{"formula": "Ti2PdAl3", "sg": "R-3m, no. 166", "xc": "HSE12s", "lowest ω_opt(Γ) (< 0 if imaginary) [1/cm]": 113.1}